r²SCAN+D3(BJ) gives HfSSe [Pmn21] (remark: without LO-TO splitting) a highest phonon wavenumber at q = 0 (without LO–TO splitting) of 314 cm-1. vdW-DF2 predicts that tetragonal MgZr$_4$Zn intermetallic [P4/mmm] (remark: doubtful: it relaxed to a cell whose proportions differ from the given one's by over 8%) has a DOS within ~0.4 eV of E$_F$ of 1.057 states/eV per atom. DFT (r2SCAN) gives cubic Nb$_3$WO$_8$ (niobium tungsten oxide) [Pm-3m] (+2.4% strain along the [111] axis, no transverse cell relaxation) (remark: without LO-TO splitting) a highest phonon wavenumber at q = 0 (without LO–TO splitting) of 536 cm-1. r²SCAN+rVV10 predicts that orthorhombic Pd$_5$Pt intermetallic [Cmmm] has an atomic volume of 14.8 A^3/atom. hybrid DFT (HSE06) predicts that tetragonal TiNiCuSi$_2$ (titanium nickel copper silicide) [I-4m2] has an elastic stiffness constant C$_{33}$ of 293.0 GPa, an elastic stiffness constant C$_{44}$ of 79.95 GPa, a Poisson's ratio (Voigt–Reuss–Hill average) of 0.319, a longitudinal wave speed c$_L$ in a polycrystal of 6.702 km s⁻¹, a polycrystalline shear wave velocity of 3.453 km s⁻¹ and a θ$_D$^el of 489.6 K. DFT (r2SCAN) gives rhombohedral Ga$_7$AlAs$_7$Sb [R3m] (remark: without LO-TO splitting) a highest phonon wavenumber at q = 0 (without LO–TO splitting) of 375 cm-1. hybrid DFT (HSE06) predicts that monoclinic La$_4$S$_2$TeSeH$_4$ [C2/m] ((001)-plane biaxial strain: +0.8%) has a computed E$_g$^dir of 2.897 eV. DFT-LDA gives rhombohedral Y$_2$ZnGeO$_6$ [R3] a G$_H$ of 62.42 GPa, a Young's modulus (Voigt–Reuss–Hill average) of 163.1 GPa, an elastic stiffness constant C$_{11}$ of 310.1 GPa, an elastic stiffness constant C$_{12}$ of 169.5 GPa and an elastic stiffness constant C$_{13}$ of 83.48 GPa. DFT (PBEsol) predicts that Zn2HgO3 [R-3m] has a m$_e$* of 0.21 m₀. DFT (PBEsol) predicts that monoclinic BaSrAuO$_2$I [C2/m] has an atomic volume of 25.9 A^3/atom. DFT (PBEsol) gives Mg3Zn5S7Se [P3m1] an isotropically averaged refractive index n(λ → ∞) of 2.331. DFT (PBEsol) gives monoclinic Ga$_6$P$_3$SbAs$_2$ [Cm] an atomic volume of 22.2 A^3/atom. MACE-MPA-0+D3(BJ) (machine-learned potential) predicts that Ag2Zn2TeO6 [C2/m] has a G$_H$ of 21.13 GPa, a Young's modulus (Voigt–Reuss–Hill average) of 56.87 GPa, a Poisson's ratio (Voigt–Reuss–Hill average) of 0.346, a longitudinal wave speed c$_L$ in a polycrystal of 3.847 km s⁻¹, a polycrystalline shear wave velocity of 1.867 km s⁻¹ and a θ$_D$^el of 258.0 K. HSE12s gives RbLiI2O6 [Pm] a lowest q = 0 optical phonon frequency ν$_{opt}$ (minus sign if imaginary) of 43.02 cm-1. DFT (PBEsol) predicts that tetragonal Ag$_2$PSe$_4$ [I-42m] (remark: doubtful: it relaxed to a cell whose proportions differ from the given one's by over 8%) has a lowest q = 0 optical phonon frequency ν$_{opt}$ (minus sign if imaginary) of 30.82 cm-1. DFT (r2SCAN) predicts that Cs2TaNbO6 [Amm2] has a harmonic average of the effective mass of holes over crystal directions of 1.862 m₀. DFT (r2SCAN) predicts that La2InGe [Amm2] has a unit-cell parameter a of 4.321 Å, a lattice constant b of 4.722 Å, a unit-cell parameter c of 11.77 Å, a theoretical density of 6.435 g/cc and a mean NN distance of 3.040 Å. DFT-LDA gives monoclinic BaTe$_3$ (barium telluride) [C2/m] (remark: without LO-TO splitting) a highest phonon wavenumber at q = 0 (without LO–TO splitting) of 129 cm-1. DFT (PBEsol) predicts that tetragonal BaNbNO$_2$ [P4mm] (remark: without LO-TO splitting) has a highest phonon wavenumber at q = 0 (without LO–TO splitting) of 751 cm-1. GLLB-SC gives monoclinic Ca$_2$CdI$_2$Br$_4$ [C2/m] a computed E$_{gap}$ of 4.32 eV. SevenNet-l3i5 (machine-learned potential) predicts that monoclinic MgV$_2$S$_4$ (magnesium vanadium sulfide) [C2/m] has a lowest q = 0 optical phonon frequency ν$_{opt}$ (minus sign if imaginary) of 133.4 cm-1. DFT-LDA predicts that rhombohedral SnP (tin phosphide) [R-3m] has an atomic volume of 25.6 A^3/atom. SevenNet-l3i5 (machine-learned potential) gives orthorhombic Hf$_2$WN (hafnium tungsten nitride) [Immm] (remark: without LO-TO splitting) a highest phonon wavenumber at q = 0 (without LO–TO splitting) of 519 cm-1. AM05 gives orthorhombic Fe$_4$Co$_2$Al$_3$Si$_3$ (iron cobalt aluminum silicide) [Imm2] (remark: doubtful: it includes the strain energy of another functional's geometry) an E$_{form}$ of -0.66 eV atom⁻¹. HLE16 predicts that tetragonal Ba$_2$Pb$_2$SbSe$_2$Br [I4/mmm] has a m$_e$* of 0.29 m₀. PET-OMAD-S (machine-learned potential) predicts that Y2C3N6 [C2/m] (-4.5% biaxial strain in the (001) plane) has a strain energy of 27.22 meV/atom and an average in-plane stress (σ$_{xx}$ + σ$_{yy}$)/2 (tensile > 0) of -8.373 GPa. DFT-LDA gives tetragonal GeSi$_3$ [I-42d] (+3% axial strain in the [100] direction) a strain energy of 6.797 meV/atom and a longitudinal stress in uniaxial tension (+) or compression (−) of 3.674 GPa. DFT-LDA predicts that orthorhombic Ta$_2$NbGe$_6$ (tantalum niobium germanide) [C222] has a DOS within ~0.2 eV of E$_F$ of 0.397 states/eV per atom. SevenNet-0 (machine-learned potential) predicts that orthorhombic VPSe [Immm] has a G$_H$ of 38.53 GPa, a Young's modulus (Voigt–Reuss–Hill average) of 103.9 GPa, a Poisson's ratio (Voigt–Reuss–Hill average) of 0.348, a longitudinal wave speed c$_L$ in a polycrystal of 5.331 km s⁻¹, a polycrystalline shear wave velocity of 2.574 km s⁻¹ and a θ$_D$^el of 346.9 K. DSH predicts that monoclinic Na$_2$MgZrSe$_4$ (sodium magnesium zirconium selenide) [P2/m] has a computed E$_{gap}$ of 1.93 eV. HSEsol+SOC predicts that trigonal Ge$_2$ZnS$_2$Te [P3m1] (using the Ge$_2$SnS$_2$Te cell parameters) has a computed E$_{gap}$ of 0.55 eV. DFT (PBEsol) gives rhombohedral LaCuPdIn intermetallic [R3m] a bulk elastic modulus of 73 GPa.